r²SCAN run on monoclinic Ru2Ir3 (C2/c, no. 15) finished: E_form = 0.0 eV/atom
G₀W₀@r2SCAN run on cubic ordered Hg0.25Zn0.75S (P-43m, no. 215), start: r²SCAN finished: minimum direct G0W0 band gap (r2SCAN starting point) = 2.64 eV, lowest direct bandgap relative to the fundamental bandgap (one-shot GW from r2SCAN) = 0.00 eV
r²SCAN run on alpha-Co2Si(013) surface finished: E_vac − EF = 4.8 eV
r²SCAN run on tetragonal La2SnO (P4/nmm, no. 129) finished: V/N = 27 Å3/atom
r²SCAN run on tetragonal Hf2Co2Zn (P4/mbm, no. 127) finished: maximum local magnetic moment = 1.11 Bohr magnetons, magnetic polarization J = 0.00 T, Fermi-level spin polarization magnitude = 0.00 %, FM stabilisation energy against the most favourable competing order = -8 meV per magnetic atom
GGA-PBEsol run on hexagonal VGe2 (P6_222, no. 180), dilute Ga impurity finished: ΔH_sol(Ga) = -0.08 eV, gallium solution energy E_sol at saturation = 0.00 eV, Ga-induced volume change per dopant atom = 0.0 Å3, solution enthalpy difference (at saturation minus from the element) = 0.09 eV
RPBE run on orthorhombic Mn5Co6Al(010) surface (Cmmm, no. 65) finished: adsorption energy of atomic hydrogen at the GGA-RPBE level = -0.67 eV, adsorption energy of atomic sulfur at the GGA-RPBE level = -2.413 eV, DFT-RPBE ΔΔE_ads(H − S) = 1.75 eV
r²SCAN run on tetragonal SrRh4Ge6 (I-42m, no. 121) finished: G = 60 GPa, elastic modulus = 156 GPa
r2SCAN+U run on cubic Co3O4 (Fd-3m, no. 227), O_{i} finished: O binding energy (one added atom) = -2.04 eV, relaxation volume of one O interstitial = 8.7 Å3, change in total cell magnetisation on addition of one oxygen atom = 0.00 Bohr magnetons, magnitude of ΔV on incorporation of one O atom = 8.7 Å3
GGA-PBEsol run on cubic ScZr3N (Pm-3m, no. 221) finished: magnetic moment per atom = 0.0 μ_B/atom
r2SCAN+U run on trigonal Na2BaMnV2O8(0001) surface (P-3, no. 147) (remark: may be polar) finished: E_surf = 1.6 J/m^2
r²SCAN run on monoclinic AgCuZnSiTe4(032) surface (Pc, no. 7) (remark: may be polar) finished: E_surf = 0.3 J/m^2